DFT results

- V4C3 in C2/m, no. 12: hybrid DFT (HSE06) θD from elastic constants 779.4 K
- Zr3Ti3Ga2P in P-62m: PET-OMat-S (machine-learned potential) G_VRH 68.47 GPa, Young's modulus (Voigt–Reuss–Hill average) 172.6 GPa, elastic stiffness coefficient c11 207.8 GPa, elastic stiffness coefficient c12 66.82 GPa, elastic stiffness coefficient c13 91.45 GPa, elastic stiffness coefficient c33 166.9 GPa
- Ag2SiS3 in Cmc21, no. 36: DFT-PBEsol me* 0.20 m_0
- double perovskite La2MgGeO6: DFT (LDA) cell volume per atom 11.4 Å3/atom
- Al3AgCu2S6 in C2, no. 5: DFT (r2SCAN) average distance from Cu to its 4 nearest neighbors 2.305 Å, average distance from Ag to its 4 nearest neighbors 2.495 Å
- Cs3RbAu2AsP in Pm: DFT-PBEsol lowest optical-branch frequency at the BZ center (negative for an imaginary mode) 34.48 cm^-1
- Co3Si in P63/mmc, -2.4% uniaxial strain along [0001]: hybrid DFT (HSE06) lowest optical-branch frequency at the BZ center (negative for an imaginary mode) -45.99 cm^-1
- Al2Ga2In3As7 in I-4m2, no. 119: HISS me* 0.09 m_0